At the r2SCAN with a full core hole level, an O atom (neighbours Ga at 1.84 Å (which has 4 O), Zn at 1.85 Å (3 O), Zn at 1.90 Å (3 O); 2.82 Å from the defect) at an O vacancy (charge 0; the missing O was bonded to 1 In and 3 Zn; nearest metals Zn at 1.8 Å, In at 1.9 Å, Zn at 2.3 Å and Zn at 2.7 Å) in reduced-density amorphous InGaZnO4 (ρ = 5.24 g cm⁻³) (1 eV broadening, energy scale calibrated to ZnO's measured peak) (remark: such values missed their lab check; a learned potential made the glass) shows an O K-edge absorption onset at a cross section of 0.25 Mb of 532.34 eV, a centre of gravity of the oxygen K-edge X-ray absorption spectrum over 528–548 eV of 538.78 eV, an O K-edge NEXAFS peak position (1st of 4) of 534.8 eV, an energy of the 2nd of 4 peaks in the O K-edge XANES of 540.8 eV, an energy of the 3rd of 4 absorption maxima at the oxygen K edge of 543.3 eV and an O K-edge XAS peak position (4th of 4 peaks) of 545.7 eV. According to r2SCAN with half a core hole, an O atom (neighbours In at 2.10 Å (which has 5 O), In at 2.14 Å (5 O), In at 2.19 Å (5 O); 3.18 Å from the defect) at an O vacancy (charge +2; the missing O was bonded to 3 In; nearest metals In at 2.3 Å, In at 2.5 Å, In at 3.2 Å, In at 3.6 Å and In at 3.7 Å) in amorphous indium-zinc oxide (5:1 In:Zn) (1 eV broadening, energy scale calibrated to ZnO's measured peak) (remark: such values missed their lab check; a learned potential made the glass; includes a lasting rearrangement of the glass) has an O K-edge absorption onset at a cross section of 0.25 Mb of 530.69 eV, a centre of gravity of the oxygen K-edge X-ray absorption spectrum over 528–548 eV of 538.12 eV, an O K-edge NEXAFS peak position (1st of 5) of 531.8 eV, an energy of the 2nd of 5 peaks in the O K-edge XANES of 534.6 eV, an energy of the 3rd of 5 absorption maxima at the oxygen K edge of 536.7 eV and an O K-edge XAS peak position (4th of 5 peaks) of 538.6 eV. According to LAK with a full core hole on r2SCAN geometries, an O atom (neighbours Ga at 1.82 Å (which has 4 O), Ga at 1.85 Å (4 O), Zn at 2.08 Å (4 O)) in amorphous gallium-zinc oxide (5:1 Ga:Zn) (defect-free, quenched sample 7, 1 eV broadening, energy scale calibrated to ZnO's measured peak) (remark: such values missed their lab check; a learned potential made the glass) has an O K-edge absorption onset at a cross section of 0.25 Mb of 532.74 eV, a centre of gravity of the oxygen K-edge X-ray absorption spectrum over 528–548 eV of 538.32 eV, an O K-edge NEXAFS peak position (1st of 2) of 534.6 eV and an energy of the 2nd of 2 peaks in the O K-edge XANES of 544.6 eV. At the LAK with a full core hole on r2SCAN geometries level, an O atom (neighbours Ga at 1.81 Å (which has 4 O), Ga at 1.82 Å (4 O), In at 2.13 Å (6 O)) in amorphous indium-gallium oxide (1:5 In:Ga) (defect-free, quenched sample 4, 1 eV broadening, energy scale calibrated to ZnO's measured peak) (remark: such values missed their lab check; a learned potential made the glass) shows an O K-edge absorption onset at a cross section of 0.25 Mb of 532.87 eV, a centre of gravity of the oxygen K-edge X-ray absorption spectrum over 528–548 eV of 538.90 eV, an O K-edge NEXAFS peak position (1st of 3) of 535.1 eV, an energy of the 2nd of 3 peaks in the O K-edge XANES of 538.9 eV and an energy of the 3rd of 3 absorption maxima at the oxygen K edge of 545.7 eV. At the r2SCAN with half a core hole level, an O atom (neighbours Ga at 1.82 Å (which has 4 O), Ga at 1.94 Å (5 O), In at 2.05 Å (5 O)) in amorphous 1:2:1 indium-gallium-zinc oxide (defect-free, quenched sample 7, 1 eV broadening, energy scale calibrated to ZnO's measured peak) (remark: such values missed their lab check; a learned potential made the glass) shows an O K-edge absorption onset at a cross section of 0.25 Mb of 532.38 eV, a centre of gravity of the oxygen K-edge X-ray absorption spectrum over 528–548 eV of 539.24 eV, an O K-edge NEXAFS peak position (1st of 3) of 535.1 eV, an energy of the 2nd of 3 peaks in the O K-edge XANES of 538.3 eV and an energy of the 3rd of 3 absorption maxima at the oxygen K edge of 542.4 eV.